| Crystal | System | Method | Remark | Desorption energy of the etch product [eV] |
|---|---|---|---|---|
| bare bixbyite Y2O3(111) | reaction Y(acac)3* + 3 H* (on O) → Y vacancy holding 3 H + Y(acac)3(g) at a top Y atom (originally bonded to 5 O), 1.94 nm² cell | rev-vdW-DF2//r²SCAN+rVV10 | not checked against measurements; a state may be metastable | 4.83 |
| bare wurtzite ZnO(10-10) | reaction ZnCl2(py)2* + 2 H* (on O) → Zn vacancy holding 2 H + ZnCl2(py)2(g) (py = pyridine) at a top Zn atom (originally bonded to 3 O), 1.34 nm² cell | r²SCAN+rVV10 | not checked against measurements; a state may be metastable | 3.26 |
| exposed (100) plane of delta-phase ZnCl2 | reaction Zn(CH3)2* → Zn vacancy + Zn(CH3)2(g) at a top Zn atom (originally bonded to 4 Cl), A = 1.82 nm² per surface cell | r²SCAN+rVV10 | not checked against measurements; a state may be metastable | 1.28 |
| a-GaF3 | reaction Ga(CH3)2* + F* → Ga vacancy + GaF(CH3)2(g) at a top Ga atom (originally bonded to 5 F), A = 1.39 nm² per surface cell | ωB97M-V//r²SCAN+rVV10 | not checked against measurements; a state may be metastable; one site of one small amorphous model | 2.20 |
| (10-10) facet of LaCl3 | reaction La(hfac)3* → La vacancy + La(hfac)3(g) at a top La atom (originally bonded to 8 Cl), A = 1.96 nm² per surface cell | r²SCAN+rVV10 | not checked against measurements; a state may be metastable | 3.94 |
| Rh(111) surface with an adatom | reaction Rh(HCOO)2* → Rh(HCOO)2(g) at the added Rh atom (originally bonded to 3 Rh), A = 1.55 nm² per surface cell | RPBE//r²SCAN+rVV10 | not checked against measurements; its electronic state is in doubt; r2SCAN+rVV10's magnetism here may be an artefact | 2.17 |
| (010) surface of fluorinated β-Ga2O3, 11.6 F atoms/nm² | reaction Ga(SCH3)2* + F* → Ga vacancy + GaF(SCH3)2(g) at a top Ga atom (originally bonded to 3 F and 2 O), A = 1.37 nm² per surface cell | ωB97M-V//r²SCAN+rVV10 | not checked against measurements; a state may be metastable; the surface is metastable, as it has a lower form | 5.51 |
| a-HfF4 | reaction HfCl* + 3 F* → Hf vacancy + HfF3Cl(g) at a top Hf atom (originally bonded to 6 F), A = 1.39 nm² per surface cell | r²SCAN+rVV10 | not checked against measurements; one site of one small amorphous model | 2.99 |
| non-crystalline HfO2 with 6.7 F atoms per square nanometre | reaction Hf(hfac)2* + 2 F* → Hf vacancy + HfF2(hfac)2(g) at a top Hf atom (originally bonded to 5 F and 1 O), A = 1.19 nm² per surface cell | r²SCAN+rVV10 | not checked against measurements; crowded by its periodic images; one patch of a glass that a learned potential made; the surface is metastable, as it has a lower form | 4.55 |
| (01-12) facet of InF3 | reaction In(NMe2)* + 2 F* → In vacancy + InF2(NMe2)(g) at a top In atom (originally bonded to 6 F), A = 1.17 nm² per surface cell | HSE06-D3(BJ)//r²SCAN+rVV10 | not checked against measurements | 4.97 |
| β-ZrF4(100) carrying one extra ZrF4 formula unit | reaction Zr(hfac)4* → Zr(hfac)4(g) at the added Zr atom (originally bonded to 6 F), A = 1.54 nm² per surface cell | r²SCAN+rVV10 | not checked against measurements; a state may be metastable; crowded by its periodic images | 2.28 |
| (10-14) facet of NiCl2 | reaction Ni(NH3)* + 2 Cl* → Ni vacancy + NiCl2(NH3)(g) at a top Ni atom (originally bonded to 5 Cl), A = 1.44 nm² per surface cell | ωB97M-V//r²SCAN+rVV10 | not checked against measurements | 3.42 |
| F-terminated m-ZrO2(-111) (18.0 F nm⁻²) | reaction ZrCl3* + F* → Zr vacancy + ZrFCl3(g) at a top Zr atom (originally bonded to already come out onto the surface, 6.4 Å from its site, and has 6 F), with surface reconstruction, 1.33 nm² surface cell | r²SCAN+rVV10 | not checked against measurements; the surface has many rebuilt forms, and lower ones may exist; the surface is metastable, as it has a lower form | 2.39 |
| non-crystalline Al2O3 with 7.2 F atoms per square nanometre | reaction Al(hfac)2* + F* → Al vacancy + AlF(hfac)2(g) at a top Al atom (originally bonded to 2 O and 2 F), A = 1.11 nm² per surface cell | rev-vdW-DF2//r²SCAN+rVV10 | not checked against measurements; a state may be metastable; crowded by its periodic images; one patch of a glass that a learned potential made; the surface is metastable, as it has a lower form | 2.34 |
| (110) surface of ZnF2 with one extra ZnF2 unit | reaction Zn(acac)2* → Zn(acac)2(g) at the added Zn atom (originally bonded to 5 F), A = 1.65 nm² per surface cell | RPBE//r²SCAN+rVV10 | not checked against measurements | -0.40 |
| adsorbate-free MgO(100) | reaction MgCl2(PMe3)* + 2 H* (on O) → Mg vacancy holding 2 H + MgCl2(PMe3)(g) at a top Mg atom (originally bonded to 5 O), A = 1.41 nm² per surface cell | HSE06-D3(BJ)//r²SCAN+rVV10 | not checked against measurements; a state may be metastable | 3.72 |
| five-coordinate site of ScF3(100) | reaction ScI3* → Sc vacancy + ScI3(g) at a top Sc atom (originally bonded to 5 F), A = 1.62 nm² per surface cell | HSE06-D3(BJ)//r²SCAN+rVV10 | not checked against measurements; a state may be metastable; the vacancy's form may be peculiar to r2SCAN+rVV10 | 5.14 |
| (10-14) facet of MgCl2 | reaction Mg(N2H4)2* + 2 Cl* → Mg vacancy + MgCl2(N2H4)2(g) at a top Mg atom (originally bonded to 5 Cl), A = 1.56 nm² per surface cell | RPBE//r²SCAN+rVV10 | not checked against measurements | 1.41 |
| bare NiO(100) | reaction Ni(Me2amd)2* + 2 H* (on O) → Ni vacancy holding 2 H + Ni(Me2amd)2(g) (Me2amd = N,N'-dimethylacetamidinate) at a top Ni atom (originally bonded to 5 O), 1.38 nm² cell | RPBE//r²SCAN+rVV10 | not checked against measurements; crowded by its periodic images | -0.11 |
| α-AlF3(01-12) with a single AlF3 ad-unit | reaction Al(SCH3)* + 2 F* → AlF2(SCH3)(g) at the added Al atom (originally bonded to 5 F), A = 1.92 nm² per surface cell | ωB97M-V//r²SCAN+rVV10 | not checked against measurements | 3.45 |
| fluorinated bixbyite In2O3(111), with 3.4 F per nm² | reaction In(acac)* + 2 F* → In vacancy + InF2(acac)(g) at a top In atom (originally bonded to 3 O and 3 F), 1.78 nm² cell | rev-vdW-DF2//r²SCAN+rVV10 | not checked against measurements; a state may be metastable | 4.91 |
| (110) facet of NiF2 | reaction Ni(acac)* + F* → Ni vacancy + NiF(acac)(g) at a top Ni atom (originally bonded to 5 F), A = 1.20 nm² per surface cell | ωB97M-V//r²SCAN+rVV10 | not checked against measurements | 5.53 |
| a-ZrF4 | reaction Zr(CH3)* + 3 F* → Zr vacancy + ZrF3(CH3)(g) at a top Zr atom (originally bonded to 6 F), A = 1.39 nm² per surface cell | r²SCAN+rVV10 | not checked against measurements; one site of one small amorphous model | 2.80 |
| YF3(010) | reaction Y(CH3)* + 2 F* → Y vacancy + YF2(CH3)(g) at a top Y atom (originally bonded to 8 F), 1.66 nm² cell | r²SCAN+rVV10 | not checked against measurements | 6.33 |
| bare hexagonal La2O3(0001) | reaction LaCl3(PMe3)2* + 3 H* (on O) → La vacancy holding 3 H + LaCl3(PMe3)2(g) at a top La atom (originally bonded to 6 O), 1.20 nm² cell | rev-vdW-DF2//r²SCAN+rVV10 | not checked against measurements; a state may be metastable; the last uptake includes an O atom's return to its site | 3.58 |
| CoCl2(10-14) with one added CoCl2 unit | reaction Co(CH3)* + Cl* → CoCl(CH3)(g) at the added Co atom (originally bonded to 4 Cl), 1.49 nm² cell | rev-vdW-DF2//r²SCAN+rVV10 | not checked against measurements; another spin state is close in energy; its electronic state is in doubt | 1.40 |
| Ir(111) with an adatom | reaction Ir(acac)2* → Ir(acac)2(g) at the added Ir atom (originally bonded to 3 Ir), 1.59 nm² cell | r²SCAN+rVV10 | not checked against measurements | 4.11 |
| LaF3(0001) | reaction LaCl* + 2 F* → La vacancy + LaF2Cl(g) at a top La atom (originally bonded to 9 F), 1.33 nm² cell | HSE06-D3(BJ)//r²SCAN+rVV10 | not checked against measurements | 6.11 |
| fluorinated anatase TiO2(101), with 10.3 F per nm² | reaction Ti(CH3)4* → Ti vacancy + Ti(CH3)4(g) at a top Ti atom (originally bonded to 4 O and 2 F), 1.16 nm² cell | ωB97M-V//r²SCAN+rVV10 | not checked against measurements; a state may be metastable | 1.96 |
| fluorinated monoclinic ZrO2(-111), with 18.0 F per nm² | reaction ZrI* + 3 F* → Zr vacancy + ZrF3I(g) at a top Zr atom (originally bonded to already come out onto the surface, 6.4 Å from its site, and has 6 F), in a rebuilt form of the surface, 1.33 nm² cell | HSE06-D3(BJ)//r²SCAN+rVV10 | not checked against measurements; the surface has many rebuilt forms, and lower ones may exist; the surface is metastable, as it has a lower form | 2.52 |